{"formula": "CaSO", "sg": "Imm2, orthorhombic", "xc": "PBEsol", "E_f [eV/atom]": -1.8}
{"formula": "UPt4Au", "sg": "F-43m", "xc": "PBEsol", "E_f [eV/atom]": -0.5}
{"formula": "ordered Hf0.5Ti0.5Ga2Al3", "sg": "I-42m, tetragonal", "xc": "HSE06", "E_f [eV/atom]": -0.2}
{"formula": "ordered Cs0.5Rb0.5Li2As", "sg": "Pmm2, orthorhombic", "xc": "MACE-MPA-0 (machine-learned potential)", "E_f [eV/atom]": -0.6}
{"formula": "Ca2GeS3", "sg": "C2/c, monoclinic", "xc": "SOGGA", "remark": "doubtful: it includes the strain energy of another functional's geometry", "E_f [eV/atom]": -1.5}
{"formula": "B3Al4As6Bi", "sg": "Imm2", "xc": "PET-OMAD-S (machine-learned potential)", "E_f [eV/atom]": 0.0}
{"formula": "WNb2ZrC4", "sg": "C2/m, monoclinic", "xc": "r2SCAN", "E_f [eV/atom]": -0.6}
{"formula": "Ga2Se3", "sg": "R-3, rhombohedral", "xc": "SevenNet-l3i5 (machine-learned potential)", "E_f [eV/atom]": -0.4, "expt.": "Ga2Se3 (phase not stated): formation enthalpy -405.85 kJ/mol (298 K)"}
{"formula": "CdCu2SiSe2Te2", "sg": "C2, monoclinic", "xc": "r2SCAN", "E_f [eV/atom]": -0.3}
{"formula": "Au8Ge", "sg": "I4/mmm, tetragonal", "xc": "WC", "remark": "doubtful: it includes the strain energy of another functional's geometry", "E_f [eV/atom]": 0.0}
{"formula": "CdScPdNi", "sg": "F-43m", "xc": "HSE06", "E_f [eV/atom]": -0.6}
{"formula": "SnTi4Sb", "sg": "P-6m2, hexagonal", "xc": "RPA@r2SCAN", "E_f [eV/atom]": -0.4}
{"formula": "ordered RuSi1.5Ge0.5", "sg": "Pn-3m, cubic", "xc": "PBEsol", "E_f [eV/atom]": -0.2}
{"formula": "HgKS", "sg": "C2/m, monoclinic", "xc": "MACE-MPA-0 (machine-learned potential)", "E_f [eV/atom]": -0.6}
{"formula": "RuSrO3", "sg": "P63mc, hexagonal", "xc": "PBEsol", "E_f [eV/atom]": -1.8}
{"formula": "PbCaTeO6", "sg": "P312, trigonal", "xc": "HSE06", "E_f [eV/atom]": -1.5}
{"formula": "PbFe3", "sg": "P4mm, tetragonal", "xc": "r2SCAN", "remark": "not the ground state", "E_f [eV/atom]": 0.5}
{"formula": "SnCoV2", "sg": "Immm, orthorhombic", "xc": "PBEsol", "E_f [eV/atom]": -0.1}
{"formula": "InBSb2", "sg": "R3m, rhombohedral", "xc": "optB86b-vdW", "remark": "doubtful: it includes the strain energy of another functional's geometry", "E_f [eV/atom]": 0.5}
{"formula": "TeAsI", "sg": "P3m1, trigonal", "xc": "SCAN", "remark": "doubtful: it includes the strain energy of another functional's geometry", "E_f [eV/atom]": -0.2}
{"formula": "HfSc2CaO6", "sg": "P4/mmm, tetragonal", "xc": "r2SCAN", "E_f [eV/atom]": -3.1}
{"formula": "Ni6ZnPb", "sg": "P-6m2", "xc": "optB88-vdW", "remark": "doubtful: it includes the strain energy of another functional's geometry", "E_f [eV/atom]": 0.1}
{"formula": "Mo3NbSe6Te2", "sg": "P3m1, trigonal", "xc": "rev-vdW-DF2", "E_f [eV/atom]": -0.6}
{"formula": "Pd6PbSb", "sg": "P4/mmm", "xc": "PBEsol", "E_f [eV/atom]": -0.3}